Calculated properties

## NaCrSe2 in P-3m1, Ni incorporated on the Cr sublattice (Ni_Cr), 1 of 9 replaced
DFT (r2SCAN) results
substitution energy: 2.09 eV

## Ta15Nb in Cmmm, Mo incorporated on the Ta sublattice (Mo_Ta) (site 2 of 7), 1 of 45 replaced
DFT (r2SCAN) results
substitution energy: -0.37 eV

## Sr2GeO4 in P21/c, Rb substituting for Sr (8-fold site), 1 in 8
MACE-MPA-0+D3(BJ) (machine-learned potential) results
substitution energy: 4.07 eV

## Zr3GeO8 in I-42m, Co substituting for Ge, 1 in 4
DFT (PBEsol) results
remark: doubtful: two programs disagree under PBEsol
substitution energy: 4.25 eV

## CuAu-type NbIr, Pd incorporated on the Nb sublattice (Pd_Nb), 1 of 16 replaced
r²SCAN+SOC results
remark: doubtful
substitution energy: 0.47 eV

## HfPd in Cmcm, Pt incorporated on the Pd sublattice (Pt_Pd), 1 of 12 replaced
DFT (LDA) results
remark: doubtful: it includes the strain energy of another functional's geometry
substitution energy: -0.96 eV

## HfNbTe4 in P-3m1, Al incorporated on the Nb sublattice (Al_Nb), 1 of 4 replaced
r²SCAN+D3(BJ) results
substitution energy: 0.64 eV

## PtCu3 in Pm-3m, Ca substituting for Cu, 1 in 24
rev-vdW-DF2 results
remark: doubtful: it includes the strain energy of another functional's geometry
substitution energy: -0.34 eV

## Mg3Au2In in Pmc21, Zn substituting for In, 1 in 4
DFT (PBEsol) results
remark: doubtful
substitution energy: 0.20 eV

## TaS2 in R-3m, W incorporated on the Ta sublattice (W_Ta), 1 of 8 replaced
rVV10 results
substitution energy: 1.66 eV

## Hf4NbS10 in C2/m, Cl incorporated on the S sublattice (Cl_S) (site 3 of 5), 1 of 30 replaced
r²SCAN+D3(BJ) results
remark: doubtful: the cells may differ in a second way, such as a distortion that only some of them made, so their differences needn't come from the stated change
substitution energy: -0.45 eV

## Cs2ZrBr5I in I4mm, Ba incorporated on the Cs sublattice (Ba_Cs), 1 of 8 replaced
MACE-MPA-0 (machine-learned potential) results
substitution energy: -0.89 eV